First-principles data

* stannite Ag2CdSnS4, P dopant on a S site (P_S), substituted fraction x = 1/16: r2SCAN+D3(BJ) energy of substitution 1.71 eV
* La2FeCoCGe2 (Cm): DFT-PBEsol separation of the closest pair of atoms 1.744 Å